At the r²SCAN level, tetragonal Li₂HfWO₆ (space group P4/m, No. 83) shows an average volume per atom of 12 A^3/atom.
According to PET-OMAD-S (machine-learned potential), orthorhombic TaNbP₂ (space group Imm2, No. 44) has an average volume per atom of 16 A^3/atom.
At the PET-OMat-S (machine-learned potential) level, tetragonal WCo₂ (space group I4/mmm, No. 139) shows an average volume per atom of 12 A^3/atom.
At the LDA level, orthorhombic TiIrO₄ (space group Cmmm, No. 65) (uniaxially strained by +0.5% along [001]) shows an average volume per atom of 10 A^3/atom.